DFT results

HLE17 gives germanium(IV) selenide (GeSe$_2$) (P3$_1$21) a hole mass (harmonic mean over directions) of 1.087 m_e. HSE06 predicts that MgInSnPb (P4mm) has a theoretical band gap of 0.0 eV.